the reaction RhCp(CO)2* → Rh(CO)2* + (Cp)* on Rh(111) precovered with 5.1 H per nm², 1.57 nm² cell by optB88-vdW//rev-vdW-DF2 (remark: the same calculation in rev-vdW-DF2 missed its lab check on clean surfaces' barriers; only an estimate, as no saddle converged; DFT didn't follow the whole path) -> transition-state energy relative to the adsorbed reactant 0.56 eV, transition-state energy relative to the gas-phase reactant -2.57 eV